Calculated properties

When interstitial O atom in the vicinity of the a-SiO₂/a-InGaZnO₄ interface (1.2 Å into the amorphous InGaZnO4 from interface 1, bonded to 1 In + 1 O at charge +2, bonded to 2 Ga + 1 In at charge -2) is calculated with r²SCAN (remark: one site in one model; a metastable level in HSE06; the glass itself may hold the carrier; the defect moves or rebonds away from this site; the same calculation in HSE06 missed its lab check), the transition level above valence band of amorphous InGaZnO4 (0/-1) is 1.25 eV.

When defect complex of C_O and H near the interface of amorphous HfO₂ on amorphous InGaZnO₄ (6.7 Å into the amorphous InGaZnO4 from interface 1) is calculated with r²SCAN (remark: one site in one model; one charge is only metastable; the glass itself may hold the carrier; the passivant doesn't stay bonded at the defect; includes a wider rearrangement of the stack; an unsure charge correction; its depth differs with its charge; the same calculation in HSE06 missed its lab check), the transition level above valence band of amorphous InGaZnO4 (+4/+3) is -0.61 eV and the transition level above valence band of amorphous InGaZnO4 (+3/+2) is 2.00 eV.

When V_O + N near the interface of a-Al₂O₃ on a-InGaZnO₄ (2.4 Å into the amorphous InGaZnO4 from interface 1) is calculated with HSE (remark: one site in one model; a metastable level; the glass itself may hold the carrier; the defect moves or rebonds away from this site; includes a wider rearrangement of the stack; this method missed its lab check), the transition level above valence band of amorphous InGaZnO4 (+5/+4) is 2.25 eV.